Relaxed structures from a DFT study of a Ga vacancy near the interface of pseudomorphic Al0.25Ga0.75N on GaN(0001)

They can include metastable forms and reference structures, such as a clean host or a free molecule. Learned potentials proposed many of the starting structures, and made any amorphous part.

A periodic cell (Al40Ga279N320, charge -3), relaxed in HSE06:
639
Lattice="12.7344 11.0283 0 -12.7344 11.0283 0 0 0 25.7721" pbc="T T T"
N -0.001 1.841 0.699
N -4.779 4.594 0.709
N -1.592 4.595 0.705
N 1.589 4.595 0.702
N 4.776 4.595 0.705
N -6.368 7.351 0.664
N -3.185 7.355 0.71
N -0.002 7.353 0.665
N 3.183 7.356 0.709
N 6.366 7.353 0.666
N -11.142 10.108 0.699
N -7.962 10.108 0.702
N -4.774 10.108 0.709
N -1.595 10.109 0.712
N 1.592 10.109 0.713
N 4.772 10.109 0.712
N 7.959 10.108 0.709
N 11.139 10.108 0.702
N -9.552 12.867 0.655
N -6.368 12.869 0.705
N -3.184 12.867 0.667
N -0.001 12.869 0.713
N 3.182 12.867 0.669
N 6.366 12.869 0.711
N 9.549 12.867 0.661
N -4.778 15.623 0.71
N -1.591 15.622 0.711
N 1.589 15.621 0.711
N 4.776 15.622 0.711
N -3.185 18.382 0.708
N -0.002 18.379 0.661
N 3.183 18.382 0.705
Ga -3.184 3.67 1.334
Ga -0.001 3.675 1.343
Ga 3.182 3.669 1.331
Ga -4.782 6.436 1.338
Ga -1.588 6.435 1.336
Ga 1.586 6.435 1.334
Ga 4.779 6.435 1.337
Ga -9.553 9.191 1.343
Ga -6.369 9.185 1.334
Ga -0.002 9.184 1.339
Ga 6.367 9.184 1.339
Ga 9.55 9.191 1.347
Ga -11.139 11.95 1.328
Ga -7.966 11.95 1.331
Ga -4.773 11.95 1.337
Ga -1.599 11.951 1.34
Ga 1.595 11.951 1.341
Ga 4.77 11.951 1.34
Ga 7.964 11.95 1.336
Ga 11.138 11.95 1.33
Ga -6.369 14.704 1.348
Ga -3.185 14.699 1.339
Ga 3.182 14.7 1.34
Ga -4.781 17.464 1.338
Ga -1.588 17.465 1.337
Ga 1.586 17.466 1.335
Ga 4.779 17.465 1.337
Ga 0 20.214 1.33
Ga -3.186 9.19 1.352
Ga 3.183 9.19 1.352
Ga -0.001 14.706 1.353
Ga 6.367 14.705 1.352
N -3.185 3.674 3.286
N -0.002 3.676 3.288
N 3.183 3.674 3.281
N -4.778 6.434 3.292
N -1.591 6.435 3.289
N 1.588 6.436 3.286
N 4.776 6.435 3.289
N -9.552 9.189 3.289
N -6.367 9.187 3.286
N -3.185 9.19 3.3
N -0.002 9.189 3.293
N 3.182 9.191 3.301
N 6.365 9.188 3.292
N 9.547 9.189 3.294
N -11.142 11.948 3.276
N -7.962 11.948 3.281
N -4.775 11.948 3.289
N -1.595 11.949 3.294
N 1.592 11.949 3.295
N 4.772 11.949 3.294
N 7.959 11.948 3.289
N 11.139 11.948 3.28
N -6.369 14.704 3.295
N -3.186 14.702 3.293
N -0.002 14.705 3.302
N 3.182 14.703 3.294
N 6.366 14.705 3.301
N -4.779 17.462 3.292
N -1.592 17.462 3.289
N 1.588 17.462 3.287
N 4.776 17.462 3.289
N -0.002 20.215 3.28
Ga 0.001 1.835 3.93
Ga -4.773 4.595 3.937
Ga -1.593 4.593 3.933
Ga 1.591 4.594 3.929
Ga 4.771 4.593 3.933
Ga -0.001 7.35 3.939
Ga 3.182 7.349 3.936
Ga -6.369 7.353 3.939
Ga -3.184 7.35 3.937
Ga 6.365 7.351 3.94
Ga -11.145 10.112 3.93
Ga -7.961 10.11 3.929
Ga -4.78 10.11 3.936
Ga -1.593 10.109 3.937
Ga 1.589 10.109 3.937
Ga 4.775 10.109 3.937
Ga 7.958 10.11 3.935
Ga 11.143 10.11 3.928
Ga -9.555 12.865 3.934
Ga -6.372 12.865 3.933
Ga -3.188 12.866 3.94
Ga -0.002 12.867 3.938
Ga 3.183 12.868 3.941
Ga 6.368 12.865 3.937
Ga 9.552 12.866 3.936
Ga -4.779 15.623 3.938
Ga -1.595 15.626 3.938
Ga 1.591 15.628 3.938
Ga 4.774 15.626 3.937
Ga -3.185 18.38 3.936
Ga -0.001 18.383 3.936
Ga 3.181 18.382 3.933
N -0.002 1.837 5.87
N -4.774 4.594 5.888
N -1.595 4.596 5.879
N 1.59 4.598 5.87
N 4.774 4.595 5.879
N -6.368 7.351 5.888
N -3.184 7.352 5.888
N -0.002 7.352 5.888
N 3.182 7.352 5.886
N 6.364 7.352 5.889
N -11.145 10.109 5.87
N -7.958 10.107 5.87
N -4.777 10.11 5.886
N -1.593 10.11 5.889
N 1.59 10.11 5.889
N 4.774 10.11 5.888
N 7.957 10.109 5.885
N 11.138 10.107 5.87
N -9.553 12.865 5.872
N -6.369 12.867 5.879
N -3.187 12.866 5.89
N -0.002 12.867 5.89
N 3.182 12.867 5.891
N 6.366 12.866 5.888
N 9.548 12.867 5.88
N -4.78 15.622 5.888
N -1.595 15.624 5.888
N 1.59 15.625 5.889
N 4.775 15.624 5.888
N -3.187 18.379 5.886
N -0.002 18.378 5.881
N 3.182 18.378 5.879
Ga -3.178 3.673 6.536
Ga 0.002 3.671 6.531
Ga 3.178 3.671 6.531
Ga -4.777 6.432 6.533
Ga -1.592 6.427 6.534
Ga 1.59 6.425 6.533
Ga 4.772 6.426 6.535
Ga -9.554 9.196 6.531
Ga -6.375 9.193 6.533
Ga -3.188 9.19 6.532
Ga -0.002 9.188 6.532
Ga 3.182 9.187 6.532
Ga 6.368 9.19 6.532
Ga 9.554 9.192 6.532
Ga -11.145 11.946 6.545
Ga -7.967 11.945 6.532
Ga -4.785 11.948 6.535
Ga -1.596 11.948 6.532
Ga 1.59 11.948 6.531
Ga 4.776 11.948 6.532
Ga 7.964 11.948 6.534
Ga 11.147 11.945 6.53
Ga -6.376 14.7 6.537
Ga -3.189 14.706 6.533
Ga -0.002 14.708 6.533
Ga 3.182 14.709 6.533
Ga 6.369 14.705 6.533
Ga -4.777 17.46 6.533
Ga -1.591 17.466 6.535
Ga 1.59 17.47 6.537
Ga 4.77 17.466 6.535
Ga 0 20.224 6.53
N -3.179 3.673 8.483
N 0.004 3.686 8.459
N 3.176 3.685 8.458
N -4.774 6.43 8.483
N -1.593 6.433 8.481
N 1.59 6.438 8.48
N 4.772 6.432 8.482
N -9.541 9.189 8.46
N -6.364 9.186 8.48
N -3.184 9.191 8.485
N -0.002 9.193 8.483
N 3.181 9.192 8.485
N 6.363 9.191 8.482
N 9.543 9.186 8.481
N -11.145 11.946 8.465
N -7.956 11.936 8.458
N -4.779 11.947 8.482
N -1.593 11.949 8.483
N 1.59 11.949 8.483
N 4.773 11.949 8.483
N 7.957 11.947 8.481
N 11.134 11.936 8.457
N -6.376 14.7 8.487
N -3.189 14.704 8.483
N -0.002 14.707 8.486
N 3.182 14.707 8.484
N 6.368 14.704 8.485
N -4.78 17.458 8.483
N -1.595 17.46 8.481
N 1.59 17.467 8.483
N 4.774 17.46 8.482
N -0.014 20.217 8.457
Ga -4.765 4.59 9.127
Ga -1.575 4.581 9.14
Ga 1.591 4.582 9.127
Ga 4.752 4.58 9.142
Ga -3.182 7.348 9.125
Ga -0.001 7.347 9.123
Ga 3.181 7.345 9.125
Ga 6.361 7.349 9.123
Ga -6.37 7.353 9.124
Ga -7.971 10.115 9.127
Ga -4.784 10.111 9.126
Ga -1.594 10.11 9.124
Ga 1.589 10.11 9.123
Ga 4.776 10.11 9.124
Ga 7.961 10.11 9.125
Ga 11.152 10.115 9.125
Ga -6.393 12.855 9.142
Ga -3.193 12.865 9.123
Ga -0.003 12.869 9.124
Ga 3.183 12.87 9.121
Ga 6.372 12.864 9.125
Ga 9.571 12.857 9.137
Ga -4.788 15.618 9.128
Ga -1.599 15.629 9.126
Ga 1.591 15.637 9.127
Ga 4.776 15.629 9.126
Ga -3.185 18.38 9.126
Ga 0 18.403 9.137
Ga 3.18 18.402 9.14
Ga 0.012 1.827 9.179
Ga -11.147 10.124 9.179
Ga -9.568 12.857 9.178
N -0.172 1.932 11.014
N -11.148 9.912 11.014
N -9.386 12.962 11.012
N -4.772 4.595 11.081
N -1.608 4.638 11.085
N 1.592 4.611 11.075
N 4.782 4.637 11.087
N -6.359 7.347 11.075
N -3.187 7.362 11.079
N 0 7.363 11.075
N 3.179 7.361 11.08
N 6.366 7.365 11.074
N -7.947 10.102 11.076
N -4.774 10.108 11.08
N -1.588 10.113 11.08
N 1.588 10.117 11.079
N 4.772 10.113 11.08
N 7.948 10.108 11.079
N 11.129 10.102 11.073
N -6.33 12.855 11.087
N -3.173 12.861 11.074
N 0.002 12.865 11.079
N 3.178 12.868 11.073
N 6.352 12.858 11.079
N 9.506 12.859 11.078
N -4.779 15.622 11.082
N -1.606 15.61 11.08
N 1.592 15.622 11.081
N 4.781 15.61 11.08
N -0.032 18.343 11.079
N 3.211 18.342 11.085
N -3.196 18.372 11.08
Ga 0.008 3.632 11.692
Ga 3.169 3.627 11.707
Ga -3.163 3.662 11.705
Ga -4.773 6.433 11.714
Ga -1.593 6.442 11.718
Ga 1.588 6.421 11.715
Ga 4.776 6.441 11.718
Ga -9.585 9.219 11.692
Ga -6.38 9.192 11.715
Ga -3.188 9.194 11.705
Ga 0 9.188 11.716
Ga 3.18 9.19 11.705
Ga 6.368 9.191 11.716
Ga 9.559 9.194 11.702
Ga -4.771 11.946 11.718
Ga 7.954 11.946 11.717
Ga -8.01 11.96 11.707
Ga -1.592 11.95 11.716
Ga 1.592 11.952 11.716
Ga 4.767 11.95 11.716
Ga 11.18 11.96 11.702
Ga -6.392 14.692 11.696
Ga -3.195 14.695 11.715
Ga -0.003 14.711 11.703
Ga 3.183 14.708 11.714
Ga 6.375 14.698 11.703
Ga -4.786 17.46 11.715
Ga -1.6 17.455 11.716
Ga 1.588 17.486 11.704
Ga 4.783 17.455 11.717
Ga 0.029 20.243 11.702
N -3.185 3.642 13.677
N -0.005 3.689 13.656
N 3.186 3.654 13.686
N -4.803 6.45 13.68
N -1.564 6.461 13.684
N 1.56 6.457 13.681
N 4.805 6.461 13.684
N -9.543 9.179 13.656
N -6.364 9.152 13.682
N -3.183 9.193 13.657
N 0 9.16 13.681
N 3.181 9.195 13.656
N 6.364 9.159 13.681
N 9.545 9.187 13.656
N -7.978 11.962 13.686
N -4.737 11.962 13.684
N -1.619 11.965 13.681
N 1.621 11.967 13.68
N 4.74 11.965 13.68
N 7.978 11.963 13.683
N 11.096 11.96 13.679
N -6.369 14.705 13.655
N -3.187 14.666 13.68
N -0.002 14.703 13.655
N 3.183 14.669 13.679
N 6.368 14.701 13.656
N -4.811 17.478 13.68
N -1.571 17.47 13.683
N 1.56 17.476 13.677
N 4.812 17.47 13.684
N -0.013 20.171 13.679
N -11.11 11.966 13.966
Ga 0.026 1.821 14.245
Ga -11.145 10.141 14.245
Ga -4.771 4.591 14.286
Ga -1.582 4.589 14.281
Ga 1.589 4.579 14.282
Ga 4.766 4.591 14.283
Al -6.368 7.353 14.275
Ga -3.183 7.355 14.291
Al 0.001 7.351 14.277
Ga 3.18 7.351 14.289
Al 6.365 7.354 14.278
Ga -7.975 10.115 14.282
Ga -4.78 10.109 14.29
Ga -1.595 10.109 14.291
Ga 1.592 10.109 14.291
Ga 4.773 10.109 14.291
Ga 7.964 10.109 14.289
Ga 11.153 10.115 14.278
Al -9.574 12.853 14.264
Ga -6.377 12.863 14.283
Al -3.186 12.865 14.279
Ga -0.001 12.871 14.291
Al 3.182 12.869 14.278
Ga 6.367 12.867 14.292
Al 9.557 12.862 14.269
Ga -4.786 15.62 14.286
Ga -1.595 15.622 14.29
Ga 1.589 15.631 14.286
Ga 4.779 15.623 14.29
Ga -3.185 18.384 14.288
Al -0.003 18.388 14.268
Ga 3.183 18.392 14.281
N -6.366 7.35 16.177
N -0.001 7.358 16.178
N 6.369 7.358 16.178
N -9.503 12.895 16.205
N -3.178 12.866 16.178
N 3.181 12.866 16.177
N 9.538 12.868 16.175
N -0.006 18.369 16.174
N -0.037 1.895 16.272
N -4.808 4.578 16.251
N -1.569 4.589 16.252
N 1.561 4.583 16.256
N 4.814 4.591 16.253
N -3.186 7.392 16.254
N 3.183 7.393 16.253
N -11.113 10.049 16.272
N -7.986 10.09 16.256
N -4.743 10.092 16.254
N -1.622 10.094 16.254
N 1.621 10.095 16.253
N 4.743 10.094 16.253
N 7.987 10.092 16.253
N 11.107 10.089 16.252
N -6.352 12.904 16.253
N 0.001 12.901 16.253
N 6.362 12.901 16.254
N -4.803 15.608 16.252
N -1.563 15.601 16.253
N 1.561 15.602 16.25
N 4.806 15.601 16.253
N -3.186 18.414 16.253
N 3.188 18.404 16.251
Ga -11.135 11.952 16.723
Ga -3.181 3.667 16.841
Al -0.005 3.675 16.84
Ga 3.189 3.673 16.847
Ga -4.783 6.437 16.846
Ga -1.587 6.438 16.846
Ga 1.584 6.433 16.845
Ga 4.783 6.44 16.845
Al -9.555 9.187 16.84
Ga -6.372 9.184 16.844
Al -3.186 9.192 16.846
Ga -0.001 9.182 16.849
Al 3.183 9.191 16.846
Ga 6.369 9.185 16.848
Al 9.554 9.193 16.841
Ga -7.96 11.955 16.847
Ga -4.768 11.952 16.846
Ga -1.598 11.952 16.85
Ga 1.598 11.953 16.85
Ga 4.767 11.952 16.849
Ga 7.967 11.953 16.846
Ga 11.138 11.956 16.838
Al -6.368 14.705 16.84
Ga -3.185 14.696 16.847
Al 0 14.706 16.844
Ga 3.182 14.698 16.847
Al 6.368 14.704 16.844
Ga -4.782 17.466 16.846
Ga -1.585 17.465 16.844
Ga 1.584 17.469 16.841
Ga 4.782 17.464 16.844
Ga 0.004 20.21 16.838
N -0.001 3.688 18.744
N -9.543 9.184 18.744
N -3.182 9.192 18.743
N 3.183 9.194 18.743
N 9.546 9.188 18.741
N -6.366 14.706 18.741
N 0 14.703 18.742
N 6.367 14.704 18.742
N -3.185 3.64 18.809
N 3.185 3.65 18.816
N -4.807 6.452 18.81
N -1.561 6.457 18.811
N 1.559 6.459 18.811
N 4.808 6.457 18.811
N -6.363 9.15 18.81
N 0 9.156 18.812
N 6.365 9.155 18.812
N -11.109 11.967 18.768
N -7.982 11.963 18.816
N -4.739 11.966 18.811
N -1.623 11.967 18.812
N 1.624 11.967 18.812
N 4.741 11.967 18.812
N 7.988 11.967 18.811
N 11.102 11.963 18.812
N -3.184 14.666 18.811
N 3.183 14.666 18.811
N -4.809 17.481 18.811
N -1.562 17.477 18.81
N 1.559 17.478 18.808
N 4.81 17.477 18.81
N -0.007 20.176 18.812
Ga 0.011 1.839 19.373
Ga -4.781 4.591 19.406
Ga -1.585 4.592 19.405
Ga 1.585 4.594 19.404
Ga 4.781 4.593 19.406
Al -6.367 7.352 19.406
Ga -3.184 7.36 19.407
Al -0.001 7.353 19.407
Ga 3.183 7.36 19.407
Al 6.367 7.354 19.407
Ga -11.137 10.119 19.373
Ga -7.965 10.105 19.404
Ga -4.77 10.106 19.407
Ga -1.599 10.106 19.41
Ga 1.598 10.106 19.41
Ga 4.768 10.107 19.41
Ga 7.966 10.106 19.406
Ga 11.137 10.106 19.401
Al -9.559 12.862 19.379
Ga -6.368 12.874 19.406
Al -3.184 12.867 19.409
Ga 0 12.875 19.41
Al 3.183 12.868 19.41
Ga 6.367 12.874 19.408
Al 9.552 12.866 19.404
Ga -4.784 15.62 19.407
Ga -1.586 15.62 19.407
Ga 1.585 15.622 19.407
Ga 4.782 15.62 19.407
Ga -3.184 18.389 19.405
Al -0.001 18.383 19.404
Ga 3.183 18.389 19.404
N -6.367 7.351 21.3
N -0.001 7.355 21.301
N 6.367 7.354 21.301
N -9.552 12.867 21.285
N -3.183 12.867 21.302
N 3.182 12.866 21.302
N 9.547 12.868 21.299
N -0.001 18.377 21.299
N 0 1.876 21.353
N -4.81 4.577 21.369
N -1.563 4.579 21.369
N 1.559 4.58 21.369
N 4.81 4.579 21.37
N -3.185 7.391 21.37
N 3.183 7.392 21.37
N -11.111 10.091 21.353
N -7.99 10.089 21.369
N -4.743 10.091 21.37
N -1.624 10.092 21.372
N 1.623 10.092 21.372
N 4.742 10.092 21.372
N 7.99 10.091 21.37
N 11.108 10.09 21.367
N -6.365 12.906 21.37
N 0 12.904 21.372
N 6.365 12.904 21.371
N -4.807 15.606 21.37
N -1.56 15.604 21.37
N 1.559 15.603 21.37
N 4.807 15.604 21.37
N -3.185 18.418 21.369
N 3.183 18.415 21.369
Ga -3.184 3.668 21.967
Al -0.001 3.674 21.96
Ga 3.182 3.665 21.958
Ga -4.784 6.438 21.969
Ga -1.585 6.437 21.968
Ga 1.584 6.437 21.968
Ga 4.782 6.438 21.969
Al -9.554 9.192 21.96
Ga -6.369 9.182 21.967
Al -3.185 9.191 21.972
Ga -0.001 9.182 21.971
Al 3.183 9.191 21.973
Ga 6.367 9.182 21.97
Al 9.551 9.191 21.968
Ga -11.137 11.951 21.95
Ga -7.97 11.953 21.958
Ga -4.77 11.952 21.969
Ga -1.6 11.952 21.972
Ga 1.599 11.952 21.973
Ga 4.768 11.952 21.972
Ga 7.967 11.952 21.968
Ga 11.139 11.953 21.956
Al -6.368 14.705 21.97
Ga -3.184 14.697 21.97
Al -0.001 14.705 21.972
Ga 3.183 14.697 21.971
Al 6.366 14.705 21.971
Ga -4.783 17.466 21.969
Ga -1.585 17.467 21.968
Ga 1.584 17.466 21.967
Ga 4.782 17.466 21.968
Ga 0.003 20.213 21.956
N -3.186 3.637 23.926
N 3.183 3.637 23.92
N -0.002 3.677 23.858
N -4.81 6.453 23.928
N -1.558 6.455 23.927
N 1.556 6.455 23.927
N 4.809 6.455 23.927
N -9.552 9.189 23.857
N -6.367 9.15 23.926
N -3.184 9.191 23.866
N -0.001 9.152 23.93
N 3.182 9.192 23.867
N 6.365 9.151 23.929
N 9.548 9.19 23.863
N -11.109 11.967 23.915
N -7.994 11.968 23.92
N -4.741 11.967 23.928
N -1.627 11.968 23.93
N 1.625 11.968 23.931
N 4.74 11.968 23.93
N 7.991 11.967 23.927
N 11.107 11.968 23.919
N -6.367 14.705 23.864
N -3.184 14.665 23.929
N -0.001 14.704 23.867
N 3.183 14.664 23.929
N 6.366 14.704 23.866
N -4.811 17.482 23.928
N -1.559 17.481 23.927
N 1.556 17.48 23.926
N 4.809 17.481 23.927
N -0.001 20.178 23.919
Ga 0 1.842 24.519
Ga -4.78 4.593 24.53
Ga -1.587 4.592 24.525
Ga 1.586 4.591 24.522
Ga 4.778 4.592 24.526
Al -6.368 7.352 24.538
Ga -3.185 7.357 24.53
Al -0.001 7.352 24.539
Ga 3.183 7.357 24.53
Al 6.366 7.352 24.539
Ga -11.14 10.108 24.519
Ga -7.966 10.108 24.522
Ga -4.772 10.107 24.529
Ga -1.598 10.107 24.532
Ga 1.595 10.107 24.533
Ga 4.77 10.107 24.532
Ga 7.963 10.107 24.529
Ga 11.139 10.108 24.521
Al -9.553 12.866 24.529
Ga -6.37 12.871 24.526
Al -3.185 12.867 24.541
Ga -0.001 12.872 24.533
Al 3.183 12.867 24.542
Ga 6.367 12.872 24.531
Al 9.551 12.866 24.534
Ga -4.781 15.621 24.53
Ga -1.589 15.622 24.531
Ga 1.586 15.622 24.531
Ga 4.779 15.622 24.531
Ga -3.185 18.386 24.529
Al -0.001 18.382 24.534
Ga 3.182 18.387 24.525
